First-principles data

Formula  Symmetry  Theory  Remark  Total magnetic moment per atom [μB/atom]
AgHg2  I4/mmm  r2SCAN+rVV10  -  0.00
LiCu7  Fm-3m  r²SCAN  -  0.00
gamma-molybdenum monocarbide  -  r²SCAN  -  0.00
tetragonal PbCd2Sm  P4/mmm, No. 123  r2SCAN+rVV10  4f moments left out  0.00
triclinic Al3Ga28LuO48  P1, No. 1  r2SCANh  -  0.00
Mg2SiO4  R-3  HSE  -  0.00
NiAs-type aluminum arsenide  P6_3/mmc, No. 194  r²SCAN  -  0.00
triclinic PdCa35N12Te18  P1, No. 1  r²SCAN  -  0.00
monoclinic AlGa7Mg16P8N32  Cm, No. 8  r2SCANh  -  0.00
tetragonal SnMgCu2Te4  I-42m, No. 121  r2SCANh  -  0.00
trigonal Pt2HgS3  P-3m1, No. 164  r2SCAN+rVV10  -  0.00
hexagonal lithium peroxide  -  r²SCAN  -  0.00
monoclinic Mg2MnP2O8  P2_1/c, No. 14  r2SCAN+U  -  0.00
Cs2Cd2S3  C2/m  HSE06+D3  -  0.00
tetragonal Zr8N5  P-4m2, No. 115  r2SCAN+rVV10  -  0.00
tetragonal Nb3Sr2RbO10  P4/mbm, No. 127  r²SCAN  -  0.00